formula	system	theory	remark	trap level E_t(0/-1) above E_V of monoclinic HfO2 [eV]
O interstitial near the m-HfO2(001)/a-SiO2 interface	6.3 Å into the monoclinic HfO2 from interface 1, bonded to 3 Hf + 1 O at charge +2, bonded to 3 Hf at charge -2	HISS	one site in one model; a metastable level in HSE06; the same calculation in HSE06 missed its lab check	3.21